Computed values

We ran r2SCAN meta-GGA on Ti2RuAu2(112) (I4/mmm) and found that its specific surface energy is 1.50 J m-2.

We ran r2SCAN meta-GGA on the (001) surface of Na2Ti5O10 (Cmcm) and found that its specific surface energy is 0.40 J m-2.